MACE-MPA-0 (machine-learned potential) run on MgZnZr2 (P4mm) finished: C44 = 50.99 GPa, ν (Hill average) = 0.279, polycrystalline longitudinal elastic wave velocity v_l = 4.521 km/s, shear sound speed (polycrystalline) = 2.504 km/s, Debye temperature Θ_D from the average sound velocity = 303.0 K
PBEsol run on L21 GaNi2Ti finished: C44 = 103.2 GPa, ν (Hill average) = 0.357, polycrystalline longitudinal elastic wave velocity v_l = 5.761 km/s, shear sound speed (polycrystalline) = 2.715 km/s, Debye temperature Θ_D from the average sound velocity = 394.6 K
PET-MAD-S 1.6 (machine-learned potential) run on Ti6N (P-31m) finished: C44 = 61.41 GPa, ν (Hill average) = 0.288, polycrystalline longitudinal elastic wave velocity v_l = 6.667 km/s, shear sound speed (polycrystalline) = 3.635 km/s, Debye temperature Θ_D from the average sound velocity = 484.1 K
PBEsol run on YInTe2 (R-3m) finished: C44 = 33.94 GPa, ν (Hill average) = 0.224, polycrystalline longitudinal elastic wave velocity v_l = 3.261 km/s, shear sound speed (polycrystalline) = 1.944 km/s, Debye temperature Θ_D from the average sound velocity = 202.1 K
LDA run on AuMoZr2 (Fm-3m) finished: C44 = 68.24 GPa, ν (Hill average) = 0.364, polycrystalline longitudinal elastic wave velocity v_l = 4.709 km/s, shear sound speed (polycrystalline) = 2.177 km/s, Debye temperature Θ_D from the average sound velocity = 278.0 K
PET-MAD-S 1.6 (machine-learned potential) run on Al2Cu2HfPd2Ti (P-4m2) finished: C44 = 69.65 GPa, ν (Hill average) = 0.346, polycrystalline longitudinal elastic wave velocity v_l = 4.958 km/s, shear sound speed (polycrystalline) = 2.408 km/s, Debye temperature Θ_D from the average sound velocity = 327.6 K
SevenNet-0 (machine-learned potential) run on HfNScSn (P-6m2) finished: C44 = 43.97 GPa, ν (Hill average) = 0.360, polycrystalline longitudinal elastic wave velocity v_l = 4.801 km/s, shear sound speed (polycrystalline) = 2.248 km/s, Debye temperature Θ_D from the average sound velocity = 292.7 K
PET-OMAD-S (machine-learned potential) run on Mg4O5Zn (R-3m) finished: C44 = 93.87 GPa, ν (Hill average) = 0.236, polycrystalline longitudinal elastic wave velocity v_l = 8.620 km/s, shear sound speed (polycrystalline) = 5.069 km/s, Debye temperature Θ_D from the average sound velocity = 791.2 K
GAM run on CuGeMgPd (F-43m) finished: C44 = 77.34 GPa, ν (Hill average) = 0.293
PBEsol run on Al2As2InN (I-4m2) finished: C44 = 38.60 GPa, ν (Hill average) = 0.319, empirically estimated Vickers hardness = 5.290 GPa, polycrystalline longitudinal elastic wave velocity v_l = 5.215 km/s, shear sound speed (polycrystalline) = 2.687 km/s, Debye temperature Θ_D from the average sound velocity = 335.9 K
PET-OMAD-S+D3(BJ) (machine-learned potential) run on KGaGeSe4 (I-4) finished: C44 = 7.12 GPa, highest phonon frequency at q = 0 for the cell used in the calculation = 280.4 cm^-1, ν (Hill average) = 0.289, polycrystalline longitudinal elastic wave velocity v_l = 2.779 km/s, shear sound speed (polycrystalline) = 1.513 km/s, Debye temperature Θ_D from the average sound velocity = 167.6 K
PBEsol run on ScRhNiZn (F-43m) finished: C44 = 77.42 GPa, ν (Hill average) = 0.390
PBEsol run on InMgRhTi (F-43m) finished: C44 = 71.04 GPa, ν (Hill average) = 0.364, polycrystalline longitudinal elastic wave velocity v_l = 4.982 km/s, shear sound speed (polycrystalline) = 2.305 km/s, Debye temperature Θ_D from the average sound velocity = 304.7 K
PET-MAD-S 1.6 (machine-learned potential) run on NaRbS4Ta2 (P-3m1) finished: C44 = 42.21 GPa, ν (Hill average) = 0.242, polycrystalline longitudinal elastic wave velocity v_l = 4.663 km/s, shear sound speed (polycrystalline) = 2.722 km/s, Debye temperature Θ_D from the average sound velocity = 334.6 K
SevenNet-0 (machine-learned potential) run on TiPdIrAu (I-4m2) finished: C44 = 70.30 GPa, ν (Hill average) = 0.403, polycrystalline longitudinal elastic wave velocity v_l = 4.205 km/s, shear sound speed (polycrystalline) = 1.692 km/s, Debye temperature Θ_D from the average sound velocity = 228.5 K
PET-OMAD-S (machine-learned potential) run on In2Se4Zn (P-42m) finished: C44 = 27.73 GPa, ν (Hill average) = 0.283, polycrystalline longitudinal elastic wave velocity v_l = 3.405 km/s, shear sound speed (polycrystalline) = 1.873 km/s, Debye temperature Θ_D from the average sound velocity = 208.3 K